Task: estimate the r2SCAN meta-GGA result for CrW<sub>4</sub>Nb<sub>3</sub> in P4/mmm.
Answer: interband contribution to ε<sub>2</sub> at 0.5 eV 66, interband contribution to ε<sub>2</sub> at 0.75 eV 33, interband contribution to ε<sub>2</sub> at 1 eV 33, interband contribution to ε<sub>2</sub> at 1.25 eV 34, interband contribution to ε<sub>2</sub> at 1.5 eV 32 and interband contribution to ε<sub>2</sub> at 2 eV 27

Q: What does r2SCAN meta-GGA give for In<sub>4</sub>ZnBa in Cmcm?
A: The Ba 5p PDOS per atom integrated over occupied states is 5.9, the Ba 5p-band center vs. E<sub>F</sub> (occupied states) is -13.86 eV, the Zn 3d PDOS per atom integrated over occupied states is 10, the Zn 3d-band center vs. E<sub>F</sub> (occupied states) is -7.78 eV, the In 5s PDOS per atom integrated over occupied states is 1.4 and the In 5s-band center vs. E<sub>F</sub> (occupied states) is -5.08 eV.